Simulation summary

1. iridarsenite (IrAs2) (P21/c), electrons: r²SCAN + SOC (remark: The undoped crystal's own electrons and holes change the coefficient by 10 μV/K or more up to 10¹⁹ per cm³ at 900 K, and the second set's often at heavier doping and lower temperature too. Those values hang on the gap, and on giving electrons and holes the same relaxation time. r2SCAN usually makes a gap too narrow. HSE06 gives these bands a gap of 1.28 eV) highest power factor over relaxation time (300 K) 12 ×10¹⁰ W/(m K² s), highest power factor over relaxation time (600 K) 38 ×10¹⁰ W/(m K² s), highest power factor over relaxation time (900 K) 60 ×10¹⁰ W/(m K² s)